Simulation summary

Formula; Symmetry; Case; Method; Energy relative to the unstrained cell [meV/atom]; Uniaxial stress, positive in tension [GPa]
Ca1 Hg1 O2; R-3m; +3% uniaxial strain along [11-20]; PET-OMAD-S (machine-learned potential); 3.566; 2.187